First-principles data

When a surface Ru atom (bonded to 9 Ru, and to Cl and Mo of the adsorbate; 0.1 Å above the adsorbate-free surface's top heavy atom) beside the adsorbed product of the step MoOCl4 → MoOCl3* + Cl* on adsorbate-free Ru(0001) (at a coverage of 0.99/nm²) is calculated with PBEsol ΔSCF on r²SCAN+rVV10 geometries (remark: its lab check passed, but had no case like this; the product may have lower forms), the Ru 3d5/2 BE (vs. E_F, one-point calibration to experiment) is 279.81 eV and the ΔE_B(Ru 3d5/2) relative to the substrate line is -0.18 eV.
We ran PBEsol ΔSCF on r²SCAN+rVV10 geometries on a surface Ru atom (bonded to 6 Al and 4 Ru, and to N of the adsorbate; 0.1 Å above the adsorbate-free surface's top heavy atom) beside reacted Sn(NMe2)4 (split into C6H18N3Sn (on Al and Ru) and C2H6N (on Al and Ru)) on bare RuAl(110) (coverage 1.00 per nm²) (remark: its lab check passed, but had no case like this; its calibration, in a metal, may not carry over; other products may be lower) and found that its Ru 3d5/2 BE (vs. E_F, one-point calibration to experiment) is 278.75 eV.